Simulation summary

When Ba2YAsO6 [No. 225] is calculated with r2SCAN, of the electrons alone, at long wavelengths, the optical refractive index is 2.030 and the refractive index anisotropy (Δn) is 0.000. When CaLa2Te4 [No. 122] is calculated with G0W0 with the Wannier-Mott model (from r2SCAN) (remark: with the binding by the Wannier-Mott model), the calculated optical bandgap at the G0W0/BSE level is 2.18 eV. When Bi2SeS2 [No. 164] is calculated with r2SCAN+rVV10, the magnetic moment per atom is 0.00 μ_B/atom. When CsIBr2 (Pnma) is measured, the density is 4.25 g/cm³. We ran r2SCAN+rVV10 on cesium dibromoiodide [No. 62] and found that its mass per unit volume is 4.41 g cm⁻³, its signed distance to the hull of all other phases (positive above) is -51 meV per atom and its cohesive energy per atom is 2.44 eV per atom.